Compound & Symmetry & System & Method & Remark & Result & lab value \\
\hline
monoclinic gallium(III) oxide & - & (V$_\text{O}$–Zr$_\text{Ga}$) defect complex, Ga site: 6-fold O coordination, mean distance 2.00 Å, O site: 3-fold Ga coordination, mean distance 1.87 Å, net moment 1 μB (q = +2) and 0 μB (q = +1), metastable geometry for q = +2 & DD-r²SCAN & one charge is never the lowest (negative U); the pair isn't bound at some charges & transition level ε(2+/+) measured from the VBM 2.32 eV; transition level ε(2+/+) measured down from the CBM 3.22 eV & - \\
corundum (aluminum oxide) & - & Ag$_\text{i}$, spin state with total moment 2 μB for defect charge +3 and 1 μB for defect charge +2 & r2SCAN & the same atoms are lower as another defect; this method missed its lab check & transition level ε(3+/2+) measured from the VBM 0.49 eV; transition level ε(3+/2+) measured down from the CBM 6.66 eV & - \\
cristobalite-like GeSe2 & I-42d & interstitial P & HSE06 & a lower state may be missing; the guest may have taken a host atom's site; a charge may not be stable; the host's gap may be too narrow; this method missed its lab check & transition level ε(3+/+) measured from the VBM 0.14 eV; transition level ε(3+/+) measured down from the CBM 2.31 eV & - \\
low quartz (silicon dioxide) & - & (Li$_\text{i}$–C$_\text{Si}$) defect complex, ground-state configuration in each charge state & r2SCAN & not checked against measurements & acceptor ionization energy (0/−) 4.88 eV; pressure coefficient of ε(0/-1) − E$_V$ 137 meV/GPa; ∂(E$_{CBM}$ − ε(0/-1))/∂P -44 meV/GPa & - \\
ordered inverse spinel Zn$_2$SnO$_4$ & P4$_1$22 & Er substitutional on Sn & HSE06 & the host's gap may be too narrow; not checked against measurements; 4f levels left out & transition level ε(+/−) measured from the VBM 0.78 eV; transition level ε(+/−) measured down from the CBM 2.53 eV & - \\
diamond cubic silicon & - & (Na$_\text{i}$–Pt$_\text{Si}$) defect complex, ground-state configuration in each charge state & r2SCAN & the spin is unsure & transition level ε(+/0) measured from the VBM 0.36 eV; pressure coefficient of ε(+1/0) − E$_V$ -1 meV/GPa; ∂(E$_{CBM}$ − ε(+1/0))/∂P -17 meV/GPa & - \\
ordered AlSb$_{0.125}$As$_{0.875}$ & No. 216 & Ag$_\text{Al}$, site 16e of an ordered alloy, 4 As neighbours, ⟨d⟩ = 2.48 Å & r²SCAN with HSE06 band edges + a polaron self-interaction correction & less sure for a partly filled d or f shell; may be too deep & transition level ε(−/2−) measured from the VBM 1.05 eV; transition level ε(−/2−) measured down from the CBM 0.60 eV & - \\
interstitial Ag in amorphous HfSiO$_4$ & - & averaged over cells with only the lowest-energy site of each counted & r²SCAN+rVV10 on r²SCAN geometries & not checked against measurements; a learned potential made the glass & transition level ε(2+/+) measured from the VBM 0.10 eV; transition level ε(+/−) measured from the VBM 3.50 eV & - \\
an adatom of Cu on free-standing monolayer 1T-SnS2 & - & - & r²SCAN+rVV10 + spin-orbit coupling & the adatom has sunk in, nearly as a split interstitial; such values missed their lab check & transition level ε(+/0) measured from the VBM 1.22 eV; donor ionization energy (+/0) 0.74 eV; (+1/0) charge transition level relative to the vacuum level -5.89 eV & - \\
monoclinic zirconium dioxide & - & N$_\text{O}$, 3-coordinate O site, mean O–Zr bond length 2.09 Å, spin-only moments 0 μB (charge +1) and 1 μB (charge 0) & r2SCAN & one charge is never the lowest (negative U); this method missed its lab check & transition level ε(+/0) measured from the VBM 1.05 eV; donor ionization energy (+/0) 3.10 eV & - \\
diamond-cubic germanium & - & Pt$_\text{Ge}$, ground-state configuration in each charge state & DD-r²SCAN & the spin is unsure & transition level ε(+/0) measured from the VBM 0.11 eV; pressure coefficient of ε(+1/0) − E$_V$ -6 meV/GPa; ∂(E$_{CBM}$ − ε(+1/0))/∂P 54 meV/GPa & Ge (Fd-3m): defect level below the conduction band = 0.17 eV (single crystal, for Pt, electron trap in n-type, reported donor assignment questioned, DLTS) \\
bixbyite indium(III) oxide & No. 206 & Ru$_\text{In}$, 6-coordinate In site, mean In–O bond length 2.18 Å, spin-only moments 3 μB (charge +2) and 2 μB (charge +1) & r2SCAN & this method missed its lab check & transition level ε(2+/+) measured from the VBM 0.96 eV; transition level ε(2+/+) measured down from the CBM 0.71 eV & - \\